| Compound | Space group | Case | Method | Huang-Rhys factor of the defect | Room-temperature spectral width of the acceptor emission [eV] |
|---|---|---|---|---|---|
| Bi28Mo2O47 | P1 | N on O's site | the study of a defect (r2SCAN, along one configuration coordinate) | 7.8 | 0.39 |
| monoclinic O₄WZn₂ | C2/c, no. 15 | Li(Zn) defect | the study of a defect (r2SCAN, along one configuration coordinate) | 32.3 | 0.45 |
| triclinic Ag₂AsCuO₄ | P1, no. 1 | Pd(Ag) defect | the study of a defect (r2SCAN, along one configuration coordinate) | 5.0 | 0.27 |
| monoclinic Ca₃O₇Si₂ | P2₁/c, no. 14 | Na(Ca) defect | the study of a defect (r2SCAN, along one configuration coordinate) | 19.1 | 0.818 |
| SiO2 | Cm | N on O's site | the study of a defect (r2SCAN, along one configuration coordinate) | 11.6 | 0.828 |
| tetragonal AgInS₂ | - | Pd(Ag) defect | the study of a defect (r2SCAN, along one configuration coordinate) | 6.6 | 0.24 |
| CdI2-type O₂Pt | - | N(O) defect | the study of a defect (r2SCAN+rVV10, along one configuration coordinate) | 4.8 | 0.35 |
| orthorhombic Au₂O₁₀Se₃ | Cmc2₁, no. 36 | As(Se) defect | the study of a defect (r2SCAN+rVV10, along one configuration coordinate) | 14.6 | 0.39 |
| orthorhombic Cu₂MoO₄ | Fddd, no. 70 | N(O) defect | the study of a defect (r2SCAN, along one configuration coordinate) | 4.1 | 0.31 |
| triclinic BaO₂₁V₈ | P1̄, no. 2 | Si(V) defect | the study of a defect (r2SCAN, along one configuration coordinate) | 18.0 | 0.573 |
| monoclinic ordered Mg₀.₅Cd₀.₅Te₀.₂₅Se₀.₇₅ | C2, no. 5 | Li(Mg) defect | the study of a defect (r2SCAN+rVV10, along one configuration coordinate) | 21.2 | 0.38 |
| Wadsley–Roth Nb₁₂O₃₃W | - | N(O) defect | the study of a defect (r2SCAN, along one configuration coordinate) | 17.6 | 0.708 |